First-principles data

According to r²SCAN+rVV10, K2Ag3AuTe3 [C2/m, no. 12] has a rigidity modulus of 8.4 GPa and a Young modulus of 23 GPa.
According to r2SCAN, Cr<sub>3</sub>Ir<sub>4</sub>MoO<sub>20</sub> [P1, no. 1] has a rigidity modulus of 94 GPa and a Young modulus of 237 GPa.
At the r2SCAN level, ZrNb<sub>2</sub>Fe<sub>4</sub>Co [R3m, no. 160] shows a rigidity modulus of 76 GPa and a Young modulus of 196 GPa.
According to PBEsol, ThFeC [P42/mmc] has a rigidity modulus of 51 GPa and a Young modulus of 138 GPa.
At the r²SCAN+U+rVV10 level, Pb9Ti5O28 [P-1] shows a rigidity modulus of 63 GPa and a Young modulus of 168 GPa.
According to PBEsol, Ca3LaNi2Co2N4 [Cmm2] has a rigidity modulus of 58 GPa and a Young modulus of 150 GPa.
According to r²SCAN+rVV10, Ag<sub>2</sub>SnTe<sub>3</sub> [P-3m1, no. 164] has a rigidity modulus of 20 GPa and a Young modulus of 54 GPa.
According to r2SCAN, MnPd<sub>2</sub>Zn<sub>3</sub> [Pmmm, no. 47] has a rigidity modulus of 51 GPa and a Young modulus of 134 GPa.
At the r2SCAN level, Be2Sb2O7 [P-1] shows a rigidity modulus of 104 GPa and a Young modulus of 259 GPa.
At the r2SCAN level, SrPb(SeO<sub>4</sub>)<sub>2</sub> [I-4, no. 82] shows a rigidity modulus of 23 GPa and a Young modulus of 64 GPa.
At the r2SCAN level, Li<sub>4</sub>CoFeS<sub>4</sub> [P1, no. 1] shows a rigidity modulus of 25 GPa and a Young modulus of 64 GPa.
According to r2SCAN, NdCoSb<sub>2</sub> [P4/nmm, no. 129] has a rigidity modulus of 41 GPa and a Young modulus of 105 GPa.
According to r2SCAN, ScZnPS [P3m1, no. 156] has a rigidity modulus of 46 GPa and a Young modulus of 117 GPa.
According to r2SCAN, Ba<sub>4</sub>Sc<sub>3</sub>O<sub>10</sub> [I4/mmm, no. 139] has a rigidity modulus of 47 GPa and a Young modulus of 124 GPa.
At the r2SCAN level, AlWO<sub>4</sub> [C2/m, no. 12] shows a rigidity modulus of 153.8 GPa and a Young modulus of 387 GPa.
According to r²SCAN+U+rVV10, CuCrF8 [Cmcm] has a rigidity modulus of 14 GPa and a Young modulus of 35 GPa.
According to r2SCAN, V<sub>3</sub>BO [Cmcm, no. 63] has a rigidity modulus of 154 GPa and a Young modulus of 386 GPa.
At the r2SCAN level, CrP [Pnma, no. 62] shows a rigidity modulus of 93 GPa and a Young modulus of 205 GPa.
At the r²SCAN+rVV10 level, Li<sub>2</sub>GaAlTe<sub>4</sub> [I-4, no. 82] shows a rigidity modulus of 14 GPa and a Young modulus of 37 GPa.
According to r2SCAN, R8 Ge has a rigidity modulus of 53 GPa and a Young modulus of 125 GPa. Measurements on Ge (Fd-3m) find a shear modulus of 54.8 GPa and a Young's modulus of 129 GPa.
At the r2SCAN level, ScNbO4 [I41md] shows a rigidity modulus of 93 GPa and a Young modulus of 243 GPa.
According to r2SCAN, ilmenite-type CuVO<sub>3</sub> [R-3, no. 148] has a rigidity modulus of 38 GPa and a Young modulus of 106 GPa.
According to r²SCAN+rVV10, Th<sub>5</sub>Ir<sub>2</sub>H<sub>8</sub>O<sub>6</sub> [I4/mmm, no. 139] has a rigidity modulus of 59 GPa and a Young modulus of 159 GPa.
According to r2SCAN, SnGe [C2/m] has a rigidity modulus of 36 GPa and a Young modulus of 88 GPa.
According to r²SCAN+U, K<sub>2</sub>Fe<sub>2</sub>VO<sub>5</sub>(PO<sub>4</sub>) [C2/m, no. 12] has a rigidity modulus of 24 GPa and a Young modulus of 60 GPa.
According to r2SCAN, CoIr [P6<sub>3</sub>/mmc, no. 194] has a rigidity modulus of 129 GPa and a Young modulus of 336 GPa.
At the r2SCAN level, HfW4C5 [R3m] shows a rigidity modulus of 257 GPa and a Young modulus of 624 GPa.
At the r2SCAN level, B1 ScSb shows a rigidity modulus of 41 GPa and a Young modulus of 103 GPa.
According to r2SCAN, YCuS<sub>2</sub> [I-42d, no. 122] has a rigidity modulus of 8 GPa and a Young modulus of 24 GPa.
According to r²SCAN+rVV10, P4S10 [P-1] has a rigidity modulus of 6 GPa and a Young modulus of 15 GPa.
At the r²SCAN+rVV10 level, Zr<sub>4</sub>CoPd<sub>4</sub>Sn<sub>4</sub> [P-43m, no. 215] shows a rigidity modulus of 60 GPa and a Young modulus of 156 GPa.
According to r2SCAN, Ti<sub>7</sub>Mn<sub>8</sub>Sn<sub>5</sub> [P4/m, no. 83] has a rigidity modulus of 38 GPa and a Young modulus of 98 GPa.